When the (11-20) surface of InF3 in R-3c (8.1 Å film) is calculated with DFT (PBEsol), the mean NN distance is 2.023 angstrom, the film thickness (nucleus to nucleus) is 8.268 angstrom and the min. internuclear distance is 1.928 angstrom.
We ran DFT (PBEsol) on the (1 0 0) surface plane of BaCoFeAs$_2$ in I$\bar{4}$m2, No. 119 (5.8 Å slab) (remark: doubtful) and found that its mean NN distance is 2.469 angstrom, its film thickness (nucleus to nucleus) is 4.397 angstrom and its min. internuclear distance is 2.215 angstrom.
When the (10$\bar{1}$0) surface plane of Fe$_2$Ni in P$\bar{3}$m1, No. 164 (3.5 Å slab) is calculated with DFT (PBE), the mean NN distance is 2.323 angstrom, the film thickness (nucleus to nucleus) is 2.167 angstrom and the min. internuclear distance is 2.248 angstrom.
When the (110) surface of MoB4 in Immm (10.1 Å film) is calculated with DFT (PBEsol), the mean NN distance is 1.830 angstrom, the film thickness (nucleus to nucleus) is 8.166 angstrom and the min. internuclear distance is 1.675 angstrom.
When the (1 0 0) surface plane of ordered Na$_{0.5}$Li$_{0.5}$GaTe$_2$ in I$\bar{4}$, No. 82 (16.9 Å slab) is calculated with DFT (PBEsol), the mean NN distance is 2.663 angstrom, the film thickness (nucleus to nucleus) is 16.77 angstrom and the min. internuclear distance is 2.518 angstrom.
When the (11$\bar{2}$0) surface plane of HfSiC$_2$ in R3m, No. 160 (6.6 Å slab) is calculated with DFT (PBEsol), the mean NN distance is 1.919 angstrom, the film thickness (nucleus to nucleus) is 5.253 angstrom and the min. internuclear distance is 1.819 angstrom.
When the (11$\bar{2}$0) surface plane of VWCN in R3m, No. 160 (6.1 Å slab) is calculated with DFT (PBE), the mean NN distance is 1.949 angstrom, the film thickness (nucleus to nucleus) is 4.666 angstrom and the min. internuclear distance is 1.902 angstrom.
When the (1 1 0) surface plane of LiMgAs in F$\bar{4}$3m, No. 216 (6.6 Å slab) is calculated with r2SCAN meta-GGA, the mean NN distance is 2.605 angstrom, the film thickness (nucleus to nucleus) is 4.495 angstrom and the min. internuclear distance is 2.561 angstrom.
We ran DFT (PBEsol) on the (001) surface of Ta4N5 in I4/m (4.3 Å film) and found that its mean NN distance is 2.096 angstrom, its film thickness (nucleus to nucleus) is 2.616 angstrom and its min. internuclear distance is 2.082 angstrom.
We ran DFT (PBEsol) on the (0001) surface plane of beta-silicon nitride (4.4 Å slab) and found that its mean NN distance is 1.670 angstrom, its film thickness (nucleus to nucleus) is 3.615 angstrom and its min. internuclear distance is 1.613 angstrom.
We ran DFT (PBEsol) on the (10$\bar{1}$0) surface plane of BiPd in P6$_3$/mmc, No. 194 (11.1 Å slab) and found that its mean NN distance is 2.786 angstrom, its film thickness (nucleus to nucleus) is 9.440 angstrom and its min. internuclear distance is 2.777 angstrom.
We ran DFT (PBEsol) on the (0 0 1) surface plane of Ta$_3$Ge$_4$Si$_2$ in C2, No. 5 (20.0 Å slab) and found that its mean NN distance is 2.599 angstrom, its film thickness (nucleus to nucleus) is 18.41 angstrom and its min. internuclear distance is 2.544 angstrom.